rev-vdW-DF2 gives MoO2(acac)2 adsorbed on Mo(321) precovered with 5.4 CO per nm² (1.67 nm² cell, acac: acetylacetonate) (remark: this method missed its lab check on clean surfaces; an adsorbed state may be short-lived) an adsorption energy relative to that on the clean surface (positive = destabilized) of 2.22 eV.